Calculations on the ZrO + Br⁺ dissociation channel of isolated ZrOBr⁺ with ωB97M-V//ωB97X-D3(BJ) (remark: not checked against measurements; a ground state's spin is unsure; spin-contaminated) yield a reaction energy for dissociation at 0 K of 8.69 eV.